We ran harmonic transition-state theory on RPBE//rev-vdW-DF2 on the reaction BF* → B* + F* on Ru(0001) and found that its log10 of the forward rate constant in s⁻¹ (200 °C) is -9.5, its log10 of the forward rate constant in s⁻¹ (300 °C) is -5.6, its log10 of the forward rate constant in s⁻¹ (400 °C) is -2.9 and its log10 of the backward rate constant in s⁻¹ (300 °C, per site at unit coverages) is 7.6. When dissociation of adsorbed N2H4 into 2 adsorbed NH2 on Mo(110) at a Br precoverage of 3.6 nm⁻² (1.12 nm² cell) is calculated with harmonic transition-state theory on RPBE//rev-vdW-DF2, the log10 of the forward rate constant in s⁻¹ (200 °C) is 10.8, the log10 of the forward rate constant in s⁻¹ (300 °C) is 11.3, the log10 of the forward rate constant in s⁻¹ (400 °C) is 11.6 and the log10 of the backward rate constant in s⁻¹ (300 °C, per site at unit coverages) is -11.1. We ran harmonic transition-state theory on optB88-vdW//rev-vdW-DF2 on H elimination from cyclo[CH2CHCHCHCHCH]* to give C6H6* and H* on the (111) facet of Rh (remark: the same calculation in rev-vdW-DF2 missed its lab check on barriers) and found that its log10 of the forward rate constant in s⁻¹ (200 °C) is 9.5, its log10 of the forward rate constant in s⁻¹ (300 °C) is 10.1, its log10 of the forward rate constant in s⁻¹ (400 °C) is 10.5 and its log10 of the backward rate constant in s⁻¹ (300 °C, per site at unit coverages) is 4.6.